{"compound": "Sn4Pb2SrBa2", "space_group": "Cmmm, orthorhombic", "method": "r2SCAN+rVV10", "mass per unit volume [g/cc]": 7.31, "ΔE vs. competing phases [meV/atom]": 170, "atomization energy per atom [eV per atom]": 3.44, "density of states at the Fermi energy [per eV per atom]": 0.42}
{"compound": "Fe2MoO4", "space_group": "C2/m", "method": "r2SCAN+U", "mass per unit volume [g/cc]": 5.64, "ΔE vs. competing phases [meV/atom]": -7}